DFT results

r²SCAN+rVV10 on rev-vdW-DF2 geometries run on (100) face of bare copper, ordered monolayer of the thiol C11H24OS (R-SH → RS* + ½ H2, R = 11-hydroxyundecyl), 1-molecule cell, 3.94 molecules/nm² (remark: this kind of calculation missed its lab check; without the metal adatoms that real thiolates bind; such changes were mostly too negative) finished: work-function modification Δϕ due to the coating = -1.61 eV
BEEF-vdW on rev-vdW-DF2 geometries run on bare anatase TiO2(101), ordered monolayer of the phosphonic acid C12H11O3P (R-PO(OH)2 → RPO3H* + H*, R = biphenyl-4-yl, H* on a surface anion), 2.58 molecules per nm², 1 per cell (remark: this kind of calculation missed its lab check; such changes were mostly too negative) finished: coating-induced work function change Δφ from the vacuum level shift under flat-band conditions = -1.74 eV
rev-vdW-DF2 run on bare W(110), ordered monolayer of the alcohol C8H18O (R-OH → RO* + ½ H2, R = octyl), 4.72 molecules per nm², 1 per cell (remark: this kind of calculation missed its lab check; such changes were mostly too negative) finished: work-function modification Δϕ due to the coating = -2.36 eV
rev-vdW-DF2 run on pristine (001) facet of monoclinic-phase HfO2, ordered monolayer of the carboxylic acid C3H6O2 (R-COOH → RCOO* + H*, R = ethyl, H* on a surface anion), 2-molecule cell, 2.53 molecules/nm² (remark: this kind of calculation missed its lab check; such changes were mostly too negative; includes a rearrangement of the surface) finished: coating-induced work function change Δφ from the vacuum level shift under flat-band conditions = -1.77 eV
rev-vdW-DF2 run on H-passivated Ge(100)-2×1 surface with H–Ge–Ge–H dimers, ordered monolayer of the alkene C6H12 (Ge-H* + R-CH=CH2 → Ge-CH2CH2R*, R = butyl), 1-molecule cell, 3.13 molecules/nm² (remark: this kind of calculation missed its lab check; such changes were mostly too negative) finished: coating-induced work function change Δφ from the vacuum level shift under flat-band conditions = -0.65 eV
rev-vdW-DF2 run on (111) face of bare gold, ordered monolayer of the thiol C8H18S (R-SH → RS* + ½ H2, R = octyl), 2-molecule cell, 5.49 molecules/nm² (remark: this kind of calculation missed its lab check; without the metal adatoms that real thiolates bind; such changes were mostly too negative; without the herringbone reconstruction) finished: work-function modification Δϕ due to the coating = -1.46 eV
r²SCAN+rVV10 on rev-vdW-DF2 geometries run on bare α-Al2O3(0001), ordered monolayer of the carboxylic acid C13H23F3O2 (R-COOH → RCOO* + H*, R = 12,12,12-trifluorododecyl, H* on a surface anion), 2.56 molecules per nm², 1 per cell (remark: this kind of calculation missed its lab check; such changes were mostly too negative) finished: coating-induced work function change Δφ from the vacuum level shift under flat-band conditions = -1.00 eV
r²SCAN+rVV10 on rev-vdW-DF2 geometries run on bare Ru(0001), ordered monolayer of the carboxylic acid C12H24O3 (R-COOH → RCOO* + ½ H2, R = 11-hydroxyundecyl), 4.54 molecules per nm², 2 per cell (remark: this kind of calculation missed its lab check; such changes were mostly too negative) finished: work-function modification Δϕ due to the coating = -1.90 eV
rev-vdW-DF2 run on (0001) face of bare cobalt, ordered monolayer of the phosphonic acid C8H19O3P (R-PO(OH)2 → RPO3* + H2, R = octyl), 1-molecule cell, 4.76 molecules/nm² (remark: this kind of calculation missed its lab check; such changes were mostly too negative) finished: work-function modification Δϕ due to the coating = -1.85 eV
rev-vdW-DF2 run on (110) face of bare molybdenum, ordered monolayer of the sulfonic acid C4H10O3S (R-SO3H → RSO3* + ½ H2, R = butyl), 1-molecule cell, 3.58 molecules/nm² (remark: this kind of calculation missed its lab check; such changes were mostly too negative) finished: work-function modification Δϕ due to the coating = -2.65 eV
r²SCAN+rVV10 on rev-vdW-DF2 geometries run on clean (111) facet of Cu2O, ordered monolayer of the thiol C11H24OS (R-SH → RS* + H*, R = 11-hydroxyundecyl, H* on a surface anion), 1-molecule cell, 3.23 molecules/nm² (remark: this kind of calculation missed its lab check; such changes were mostly too negative; a non-stoichiometric surface may be more stable; includes a rearrangement of the surface) finished: coating-induced work function change Δφ from the vacuum level shift under flat-band conditions = -1.68 eV
BEEF-vdW on rev-vdW-DF2 geometries run on bare monoclinic ZrO2(-111), ordered monolayer of the carboxylic acid C19H38O2 (R-COOH → RCOO* + H*, R = octadecyl, H* on a surface anion), 4.51 molecules per nm², 2 per cell (remark: this kind of calculation missed its lab check; such changes were mostly too negative) finished: coating-induced work function change Δφ from the vacuum level shift under flat-band conditions = -1.20 eV
optB88-vdW on rev-vdW-DF2 geometries run on clean (100) facet of TiN, ordered monolayer of the alkyne C6H10 (R-C≡CH → RCC* + ½ H2, R = butyl), 2-molecule cell, 4.48 molecules/nm² (remark: this kind of calculation missed its lab check; such changes were mostly too negative; noisy by about 0.05 eV) finished: work-function modification Δϕ due to the coating = 0.90 eV
optB88-vdW on rev-vdW-DF2 geometries run on pristine (001) facet of monoclinic-phase WO3, ordered monolayer of the amine C6H7N (R-NH2 → RNH2*, R = phenyl), 2-molecule cell, 3.69 molecules/nm² (remark: this kind of calculation missed its lab check; such changes were mostly too negative) finished: coating-induced work function change Δφ from the vacuum level shift under flat-band conditions = -1.71 eV